Calculated properties

Within GGA-PBE, As substituting for Si (site 3 of 4) in CoNi3Si8 (R-3m) (4.17% As) is found to have a unit-cell edge length a of 3.840 Å, a length of lattice vector c of 37.67 Å, a mean dopant-site bond length (CN = 4) of 2.399 Å and a relative change in mean atomic volume of 1.273 %. A neutral Ta vacancy in TaNbN2 (Imm2) (36-atom cell) was studied in AM05, where its theoretical energy gap between occupied and unoccupied states equals 0.000 eV. Within GGA-PBE, the (100) orthorhombic copper diselenide surface (12.7 Å film) is found to have a mean nearest-neighbour distance of 2.409 Å, a height difference between the highest and lowest nuclei in the film of 11.98 Å and a minimum nearest-neighbour distance of 2.367 Å. A nanosheet of BaZrTe₆ (Amm2) (1 layer) was studied in vdW-DF-cx, where its theoretical band-gap energy equals 0.00 eV. silver aluminate (AgAlO₂) (C2/m) was studied in PBE0, where its theoretical band-gap energy equals 3.13 eV. In the lab, AgAlO2 (β, cristobalite type) shows a band gap of 2.83 eV. ScInSi₂O₇ (C2) was studied in LDA, where its harmonic average of the effective mass of holes over crystal directions equals 2.165 m_e, its modulus of rigidity (Hill average) equals 69.27 GPa, its Hill-averaged Young's modulus equals 183.5 GPa, its Γ-point frequency of the computational cell's topmost phonon branch equals 1147 cm^-1 and its ΔE_mix vs. C2/m In₂Si₂O₇ and C2/m Sc₂Si₂O₇ equals 4.261 meV per atom. Within LDA, Ni2CuSn (Cmcm) (remark: doubtful: it includes the strain energy of another functional's geometry) is found to have a formation energy from the elements of -0.04 eV atom⁻¹. Sr₂CaPbO (P4/mmm) was studied in WC (remark: doubtful: the cell and its end members may not have kept one structure), where its ΔE_mix vs. Pm-3m Sr₃PbO and Pm-3m Ca₃PbO equals 17.64 meV per atom. Cu on the Co site in CoNi₃Al₄ (R-3m) (1 in 4) was studied in LDA, where its DOS within ~0.4 eV of EF equals 0.466 states/eV per atom. Within GGA-PBEsol, a slab cut parallel to the (110) plane of CoFe (about 8 Å thick) is found to have a DOS within ~0.2 eV of EF of 0.705 states/eV per atom, a spin polarization near the Fermi level of -56.04 % and a maximum spin magnetic moment on a single atom of 2.831 μ_B. Within GGA-PBE, a neutral Ge vacancy (site 1 of 5) in Ge₅Si₇ (P3m1) (36-atom cell, Si-rich) (remark: doubtful: it includes the strain energy of another functional's geometry) is found to have an energy of formation of 2.12 eV. Within HSE06@PBE, the (100) surface of Ga3Al2P2As3 (Imm2) (6.0 Å film) is found to have an ionization energy of 5.72 eV. A neutral Sb vacancy in In2GaAs2Sb (P3m1) (24-atom cell) was studied in GGA-PBE, where its DOS within ~0.4 eV of EF equals 0.185 states/eV per atom. TiGe₂O₆ (C2) was studied in GGA-PBE, where its theoretical density equals 3.332 g/cm3, its mean nearest-neighbour distance equals 1.766 Å, its unit-cell edge length a equals 9.639 Å, its lattice constant b equals 5.097 Å, its length of lattice vector c equals 5.867 Å and its β (conventional cell) equals 91.50 deg. Within LDA, Hf3MoN4 (Pmn21) is found to have a theoretical density of 13.03 g/cm3, a mean nearest-neighbour distance of 2.209 Å, a unit-cell edge length a of 5.693 Å, a lattice constant b of 5.969 Å, a length of lattice vector c of 5.157 Å and a mean Hf–neighbor distance (6 nearest neighbors) of 2.238 Å. Within PET-OMat-S (machine-learned potential), FeNi2B3 (C2/m) is found to have a bulk modulus B of 265 GPa. A sheet of alpha-SnO (P4/nmm) (1 layer) was studied in vdW-DF-cx, where its ionization energy equals 5.18 eV. Measurements on SnO (P4/nmm) find an ionisation energy of 4.65 eV (film, p-type, measured in air, photoelectron spectroscopy in air). Within GGA-PBE, the (0001) surface of rhombohedral YOF (R-3m) (18.8 Å film) is found to have an EA of 1.50 eV. Within GGA-PBEsol, ordered Hf₀.₅Ti₀.₅O₂ (C2) is found to have a unit-cell edge length a of 5.515 Å, a lattice constant b of 5.524 Å, a length of lattice vector c of 5.680 Å and a β (conventional cell) of 118.4 deg. Within r²SCAN, the (010) surface plane of tantala (Ta₂O₅) (Pmmn) (13.1 Å film) is found to have an ionization energy of 5.89 eV. Within HSE06@PBE, a sheet of GeP (C2/m) (1 layer) is found to have an EA of 3.62 eV. ordered Sn₀.₅Ge₀.₅O₂ (P2₁/m) was studied in GGA-PBEsol, where its atomic volume equals 12.2 Å^3/atom. the (101) C16 Zr₂Rh surface (10.5 Å film) was studied in r²SCAN, where its work function φ equals 3.72 eV. the (001) CrB-type vanadium monoboride surface (Cmcm) (10.4 Å film) was studied in LDA, where its theoretical band-gap energy equals 0.00 eV. In the lab, bulk VB (Cmcm) shows a band gap of 0 eV (metallic, no gap).